Calculated properties

With r2SCAN+D3(BJ)-ATM, we obtain for the (110) surface of WRu2Zn in P4/mmm (4.3 Å film) an E_vac − E_F of 4.8 eV.
Calculations on Ag2S3 (100) in Fdd2 (9.0 Å film) with HISS yield a valence band maximum below the vacuum level of 6.5 eV.
Calculations on Ag4Zn4Pt in Cm with vdW-DF3-opt2 (remark: doubtful: the cells may differ in a second way, such as a distortion that only some of them made, so their differences needn't come from the stated change) yield a near-Fermi-level density of states (DOS, window half-width ≈ 0.4 eV) of 0.282 states/eV per atom.
With DFT-LDA, we obtain for Zn2KRbP2 (11-20) in P-3m1 (8.1 Å film) a valence band maximum below the vacuum level of 3.5 eV.
With r²SCAN, we obtain for Hg3Zn5S8 in Pm a calculated widest gap in the density of states around E_F of 1.160 eV and a calculated HOMO-LUMO gap of 1.160 eV.
Calculations on the (110) surface of Ca3Mg4Sc in P4/mmm (5.3 Å film) with HSE yield an E_vac − E_F of 3.1 eV.
With r2SCAN+rVV10, we obtain for H_i⁰ in BeSe in P4/nmm (64-atom cell, Se-rich) (remark: doubtful: it includes the strain energy of another functional's geometry) a formation enthalpy of 2.4 eV.
With r²SCAN, we obtain for La4SrTe5 in I4/mmm a near-Fermi-level density of states (DOS, window half-width ≈ 0.4 eV) of 0.613 states/eV per atom.
With GGA-PBEsol, we obtain for the (0001) surface of Ni3Fe in P63/mmc (8.0 Å film) a surface energy of 2.4 J/m^2.
Calculations on BiSn4Te5 (110) in I4/m (14.1 Å film) with HSE yield an E_vac − E_F of 3.7 eV.
With r2SCAN+SOC, we obtain for v_Ge⁰ (4-fold site) in AlZn4Ca2Ge3 in P-4m2 (40-atom cell) a near-Fermi-level density of states (DOS, window half-width ≈ 0.4 eV) of 0.208 states/eV per atom.
With AM05, we obtain for SnGe2SiTe4S4 in P2 an average electron effective mass of 0.33 m_0.